Simulation summary

With r2SCAN+rVV10, we obtain for OH/4H-SiC(0001) (one adsorbate on each top Si) after OH → F substitution at 1.0 nm⁻² (0.98 nm^2 surface supercell) (remark: from a provisional projection; on the hexagonally stacked one of this polytype's two terraces; the starting surface has a lower form) a mean F-Si ICOHP (added F bonded to 1 Si) of -8.53 eV and a mean F-Si bond order ICOBI (added F bonded to 1 Si) of 0.64.
With HSE06 on r2SCAN geometries, we obtain for a Ga atom (bonded to 4 O; 3.89 Å from the defect) at an O vacancy holding one H (charge +1; as H on metal; the missing O was bonded to 1 In, 1 Ga and 1 Zn; nearest metals Ga at 1.8 Å, Zn at 1.9 Å, In at 2.2 Å, Zn at 3.2 Å and Ga at 3.2 Å) in amorphous InGaZnO4 quenched at 270 K/ps (remark: such values missed their lab check; a learned potential made the glass) a quadrupole coupling C_Q of ⁷¹Ga of -15.2 MHz.
With r²SCAN, we obtain for a Zn atom (bonded to 4 O; 3.32 Å from the defect) at interstitial H (charge -1; as H on metal; nearest metals Zn at 1.7 Å, In at 2.0 Å, Ga at 2.7 Å, In at 3.2 Å and In at 3.3 Å) in amorphous indium gallium zinc oxide with an atomic ratio of In:Ga:Zn = 2:1:1 (remark: such values missed their lab check; a learned potential made the glass; usually not the lowest form at this charge) a quadrupole coupling C_Q of ⁶⁷Zn of 23.7 MHz and a field-gradient asymmetry η of 0.49.
With PBEsol on rescaled r2SCAN geometries, we obtain for a free-standing [0001] nanowire (d = 1.06 nm) of tungsten monocarbide (P-6m2) (24 atoms per unit cell, composition W12C12) (remark: functionals differ widely on its moments) a density of states at the Fermi level of 0.656 states/(eV atom).
Calculations on the reaction MoCl5 → MoCl4* + Cl* at a full inhibitor layer of trichloro(propyl)silane (bound by Si(nPr)Cl3 + H* → SiC3H7Cl2* + HCl; 2.7 per nm²) on amorphous Al2O3 with 7.2 OH/nm² (1.11 nm² surface unit cell, gas-phase pressure of 10 Pa) with transition-state theory on r2SCAN+rVV10 (remark: not checked against measurements; from a constrained structure, not a true saddle; in the adsorbed product the ligand only bridges to the surface; one patch of a glass that a learned potential made; the product can fall back, so it assumes a further step that takes 1 s; the slab has a lower form; with estimated vibrations) yield a log10 of the net rate per site in s⁻¹, ignoring competing reactions (250 °C) of -19.3, a log10 of the net rate per site in s⁻¹, ignoring competing reactions (400 °C) of -18.1 and a log10 of the net rate per site in s⁻¹, ignoring competing reactions (550 °C) of -17.3.
Calculations on the reaction HfCl4 → HfCl3* + Cl* at a full inhibitor layer of acetic acid (bound by AcOH → C2H3O2* + ½ H2; 7.2 per nm²) on bare Pt(111) slab (simulation cell cross-section 1.67 nm²) with rev-vdW-DF2//r2SCAN+rVV10 (remark: not checked against measurements; a higher saddle may lie on the way; from a constrained structure, not a true saddle; includes a rearrangement of the surface; the inhibitors move aside, over an unknown barrier; the top may be a constrained point on the way into the layer) yield a transition-state energy (relative to the separated reactants) of 0.23 eV and a shift of the transition-state energy by the inhibitor (inhibited less uninhibited surface, each at its best site) of 1.44 eV.
Calculations on a nitrogen vacancy (V_N) in disilicon dinitride oxide (Cmc2_1) (charge -1, atom: Si with 1 O at 1.68 Å, 2 N at 1.84 to 1.93 Å and 2 Si at 2.45 to 2.46 Å, 1.2 Å from the defect) with r2SCAN ΔSCF (remark: such values missed their lab check; the frozen core may make Si's shifts 10 to 20% too large) yield a core-level Si 2p binding-energy shift (relative to the perfect crystal) of -1.52 eV, an initial-state part of the Si 2p shift (relative to the perfect crystal) of -0.90 eV and a final-state (screening) part of the Si 2p shift (relative to the perfect crystal) of -0.62 eV.
With r2SCAN + harmonic transition-state theory, we obtain for O-vacancy defect near the interface of an amorphous SiO2 film on amorphous InGaZnO4 (0.1 Å into the amorphous SiO2 from interface 2, total charge 0, reaction: the O vacancy + H2 → 2 H on its cations) (remark: one path at one site in one model; only H's modes are counted; no tunnelling; not checked against measurements) a kinetic isotope effect on the forward rate, hydrogen over deuterium (at 125 °C) of 1.7, a kinetic isotope effect on the forward rate, hydrogen over deuterium (at 400 °C) of 1.6, a kinetic isotope effect on the reverse rate, hydrogen over deuterium (at 125 °C) of 1.1 and a kinetic isotope effect on the reverse rate, hydrogen over deuterium (at 400 °C) of 1.1.